Computed values

We ran DD-RSH-CAM on interstitial Li in LiTaO3 (space group Pnma) and found that its (+1/0) thermodynamic transition level above the valence band edge is 5.43 eV and its (+1/0) thermodynamic transition level below the conduction band edge is 0.00 eV.
When the random-alloy phase of Sc5Ge0.75Sn2.25 (space group P63/mcm) is calculated with r2SCAN, the volume per atom is 22.6 A^3/atom.
We ran HSE06 on interstitial Cl in Rb2PtCl6 (space group Fm-3m) and found that its (+1/−1) thermodynamic transition level above the valence band edge is 1.76 eV and its (+1/−1) thermodynamic transition level below the conduction band edge is 1.39 eV.
We ran r2SCAN with HSE06 band edges on H_i in Tb2Ti2O5S2 (space group I4/mmm) (growth conditions most conducive to defect formation) and found that its E_form (E_F at midgap) is 1.05 eV.